C interstitial near the SiO2/4H-SiC(11-20) interface, 0.7 Å into the amorphous SiO2 from interface 2, bonded to 1 C + 1 O at charge +2, bonded to 1 C + 1 O + 1 Si at charge -2 by TASK (remark: one site in one model; the same calculation in HSE06 missed its lab check) -> disproportionation energy U_eff for 2 D^q → D^(q+1) + D^(q−1), q = +1 -1.21 eV, disproportionation energy U_eff for 2 D^q → D^(q+1) + D^(q−1), q = 0 3.06 eV, disproportionation energy U_eff for 2 D^q → D^(q+1) + D^(q−1), q = -1 0.74 eV